[PBEsol ΔSCF on r²SCAN+rVV10 geometries] bare RuAl(110), Cl atom (bonded to Si; one of 2 alike) of intact adsorbed Si2Cl6, coverage 1.00 per nm² (remark: not checked against measurements; at best metastable, as a reacted form is lower; a charge-transfer final state, so the main line may lie higher): core-level Cl 2p3/2 binding-energy shift (relative to Cl bonded to Si in gaseous Si2Cl6, after adding the adsorbate-free surface's work function) = -1.23 eV
[HSE06 ΔSCF on r²SCAN+rVV10 geometries] bare Si(100), with buckled dimers (p(2×2)), Cl atom (in CH3AlCl; bonded to Al) of reacted AlMe2Cl (split into CH3AlCl (on Si) and CH3 (on Si)), coverage 0.85 per nm² (remark: not checked against measurements; other products may be lower): core-level Cl 2p3/2 binding-energy shift (relative to Cl bonded to Al in gaseous AlMe2Cl) = -2.04 eV
[r²SCAN ΔSCF on r²SCAN+rVV10 geometries] bare W(110), Cl atom (bonded to 3 W of the surface; one of 3 alike) of reacted Si(nPr)Cl3 (split into C3H7Si (on W) and 3 × Cl (on W)), coverage 0.88 per nm² (remark: not checked against measurements; other products may be lower): core-level Cl 2p3/2 binding-energy shift (relative to Cl bonded to Si in gaseous Si(nPr)Cl3, after adding the adsorbate-free surface's work function) = -1.61 eV, initial-state part of the Cl 2p3/2 shift (relative to Cl bonded to Si in gaseous Si(nPr)Cl3, after adding the adsorbate-free surface's work function) = 1.61 eV, final-state (screening) part of the Cl 2p3/2 shift (relative to Cl bonded to Si in gaseous Si(nPr)Cl3, after adding the adsorbate-free surface's work function) = -3.22 eV
[PBEsol ΔSCF on r²SCAN+rVV10 geometries] bare Cu(111), Cl atom (bonded to Hf, and to Cu of the surface; one of 3 alike) of intact adsorbed HfCl4, coverage 1.14 per nm² (remark: not checked against measurements): core-level Cl 2p3/2 binding-energy shift (relative to Cl bonded to Hf in gaseous HfCl4, after adding the adsorbate-free surface's work function) = -2.69 eV